DFT results

compound; symmetry; case; experiment; method; remark; result
Mg2Cd4SeSTe4; #8; -; -; PBEsol; -; "polycrystalline longitudinal sound velocity 3.501 km s⁻¹; polycrystalline transverse sound velocity 1.689 km s⁻¹; θD from the mean sound velocity 180.2 K"
Zn3SSeTe; #8; -; -; HSE06; -; calculated min. direct gap 2.131 eV
ScGaAlN3; I4mm; at 2.5 GPa; -; HSE06; -; calculated VBM–CBM gap 1.96 eV
Mg2Ga2Se5; P-3m1; -; -; r²SCAN+D3(BJ); -; conduction-band effective mass 0.15 mₑ
ScAgGa intermetallic; #187; -; -; AM05; -; volume per atom 18.0 A^3/atom
NiAs-type TiAs; #194; -; -; PET-OMAD-S (machine-learned potential); -; volume per atom 17.0 A^3/atom
LaScPd2Ga2; P-3m1; -; -; PBEsol; -; "minimum optical phonon frequency ω_min at the Γ point (imaginary modes negative) 76.89 cm^-1; ρph(300 K) in the ab plane 44.25 μΩ-cm; ρph(300 K) along c 43.20 μΩ-cm; dimensionless electron–phonon coupling λel-ph 0.555; electron mean free path λ (300 K) 4.175 nm"
CoCrF6 (cobalt chromium fluoride); #148; on the lattice of CoWF6; -; MVS; -; calculated VBM–CBM gap 0.00 eV
Ti2GaSb3 (titanium gallium antimonide); #115; -; -; OFR2; -; DOS near EF (about ±0.2 eV) 0.454 states/eV per atom
1:2 ordered perovskite Ba3CaTa2O9; -; +4.5% shear strain between [1-100] and [11-20]; -; PBEsol; without LO-TO splitting; ω_max(Γ) 827 cm^-1
CsRbLa2O4; P-6m2; +1.5% biaxial strain in the (0001) plane; -; r2SCAN; -; volume per atom 20.9 A^3/atom
Ga2NP; P3m1; on the lattice of Ga2NAs; -; PBEsol; -; minimum optical phonon frequency ω_min at the Γ point (imaginary modes negative) 69.75 cm^-1
YZr2Al6 intermetallic; #191; -; -; MS-B86bl; -; volume per atom 19.0 A^3/atom
La3Au3Bi2SbH3; #146; -; -; PET-OMAD-S (machine-learned potential); without LO-TO splitting; ω_max(Γ) 1399 cm^-1
chalcopyrite CuInS2; #122; +3% biaxial strain in the (001) plane; unstrained CuInS2 (tetragonal, I-42d): band gap 1.5 eV (direct); GW (G0W0 from HSE06); -; calculated VBM–CBM gap 0.96 eV
BAl3P3As; #25; -; -; GFN1-xTB (tight binding); -; minimum optical phonon frequency ω_min at the Γ point (imaginary modes negative) 53.19 cm^-1
Ru3InSiGe; #139; -; -; r2SCAN; -; volume per atom 14.1 A^3/atom
Sr2Pd3Ge (strontium palladium germanide); #166; -; -; vdW-DF-cx; -; DOS near EF (about ±0.2 eV) 0.438 states/eV per atom
CsKRb2Mg4Sb4; I4mm; -; -; r2SCAN; -; "minimum optical phonon frequency ω_min at the Γ point (imaginary modes negative) 56.83 cm^-1; average electronic part of the relative permittivity 6.608; zero-frequency electronic refractive index (directional average) 2.571"
Ge4RuP4; #1; -1.5% biaxial strain in the (001) plane; -; PET-MAD-S 1.6 (machine-learned potential); without LO-TO splitting; ω_max(Γ) 389 cm^-1
Mn2CoAl intermetallic; #216; +1% uniaxial strain along [001]; -; MACE-MPA-0 (machine-learned potential); without LO-TO splitting; ω_max(Γ) 276 cm^-1
TaAgPd; Ama2; -; -; PBEsol; -; bulk modulus K 202 GPa
ZrFeRhGa; F-43m; +1.5% biaxial strain in the (001) plane, other dimensions held; -; MACE-MPA-0 (machine-learned potential); -; "ΔE vs. the undeformed cell 6.931 meV/atom; half-trace of the in-plane stress tensor (compression negative) 4.678 GPa"
monoclinic AlNbO4; -; -; -; r2SCAN; -; mean Al–neighbor distance (6 nearest neighbors) 1.909 Å
YPd2Al intermetallic; #166; -; -; HSEsol; -; "DOS near EF (about ±0.2 eV) 0.452 states/eV per atom; average electron speed at the Fermi level 6.880 10⁵ m/s"
ordered ZnS0.4Se0.2Te0.4; #8; +1% biaxial strain in the (001) plane; -; AM05; -; calculated VBM–CBM gap 0.95 eV
In2SnSe (indium tin selenide); #122; -; -; r2SCAN; -; "unit cell dimension a 6.381 Å; c-axis length 13.03 Å; crystal density 5.349 g/cm3; ⟨dNN⟩ 2.779 Å"
Mg2Zn3CdO6 (magnesium zinc cadmium oxide); #1; -; -; WC; -; volume per atom 12.6 A^3/atom
TaNbAgNi intermetallic; #99; -; -; PBEsol; -; volume per atom 15.7 A^3/atom
γ′-Co4N; -; -1.5% biaxial strain in the (111) plane; -; PBEsol; -; volume per atom 9.7 A^3/atom
CoSiN2; #194; -; -; vdW-DF2; -; "elastic tensor component C33 565.9 GPa; elastic tensor component C44 95.17 GPa; Poisson's ratio from the Hill-averaged bulk and shear moduli 0.272; polycrystalline longitudinal sound velocity 7.972 km s⁻¹; polycrystalline transverse sound velocity 4.464 km s⁻¹; θD from the mean sound velocity 675.8 K"
TaW3Mo4; Pmm2; -; -; PET-OMAD-S (machine-learned potential); -; formation energy per atom 0.09 eV/atom